Simulation summary

PBEsol with a finer k-mesh on r2SCAN+rVV10 geometries predicts that the Al(111)/wz-Al₀.₆₇Sc₀.₃₃N(0001)/Al(111) heterostructure under short-circuit conditions (8 cation planes thick, ordered alloy with zigzag chains of the rarer cation, fcc Al strained to fit the film, abrupt single-domain model, with 2/3 N added for each outermost cation at its top interface, polarized away from the top interface) (remark: not checked against measurements; an electrode reconstructed; an electrode reconstructed in the reference capacitor; includes any change in the interface's reconstruction) has an uncorrected reaction energy for N uptake by the stoichiometric interface from N₂ at 0 K of -2.25 eV per N added.

LDA on r2SCAN+rVV10 geometries gives the Pt(111)/wz-Al₀.₆₇Sc₀.₃₃N(0001)/Pt(111) heterostructure under short-circuit conditions (8 cation planes thick, ordered alloy with zigzag chains of the rarer cation, fcc Pt strained to fit the film, single domain, with 1 N added for each outermost cation at its top interface, polarized away from the top interface) (remark: not checked against measurements; an interface reacted; includes any change in the interface's reconstruction) an uncorrected reaction energy for N uptake by the stoichiometric interface from N₂ at 0 K of 1.11 eV per N added.

PBEsol on r2SCAN+rVV10 geometries gives a shorted capacitor of wurtzite Al0.67Sc0.33N (0001) between Ti-ended TiN(111) electrodes (8 cation planes thick, ordered alloy with zigzag chains of the rarer cation, rock-salt TiN strained to fit the film, abrupt single-domain model, with 2/3 N added for each outermost cation at its top interface, polarized away from the top interface) (remark: not checked against measurements; the electrode is strained by up to 5.6%; an electrode reconstructed; includes any change in the interface's reconstruction) an uncorrected reaction energy for N uptake by the stoichiometric interface from N₂ at 0 K of -0.90 eV per N added.